Simulation summary

With DFT (r2SCAN), we obtain for monoclinic In16P4SnAs11 in No. 3 a unit-cell edge length a of 8.561 Å, a cell length b of 12.30 Å and a c-axis length of 8.565 Å.
With TASK, we obtain for tetragonal InAl2As2Sb in No. 119 a calculated Eg of 1.94 eV.
Calculations on trigonal ordered In0.5Al0.5P0.5Sb0.5 in No. 156 with vdW-DF2 (remark: doubtful: it includes the strain energy of another functional's geometry) yield a ΔEf of -0.26 eV/atom.
With DFT (r2SCAN), we obtain for Pb substituting for Ti (site 3 of 3) in Zr2Ti5N7 in R-3m (20% Pb) a density of electronic states g(E) within roughly 0.4 eV on either side of the Fermi level of 0.289 states/eV per atom.
Calculations on a (11-20)-oriented surface of hexagonal sodium diselenide in No. 194 (slab thickness = 9.3 Å) with DFT (PBEsol) yield an electron affinity (EA) of 3.21 eV.
With HISS, we obtain for a slab model of the (100) surface of YAuCuSi2 (film thickness ~10 Å) a calculated Eg of 0.00 eV.
Calculations on a Si dopant on a P site (SiP) in triclinic LiMnPO5 in No. 2 (sublattice concentration 1/4) with hybrid DFT (HSE06) yield a substitution energy E_sub of 0.79 eV.
With PET-OMAD-S (machine-learned potential), we obtain for monoclinic Ta2Re3W2 in No. 8 a K0 of 291 GPa.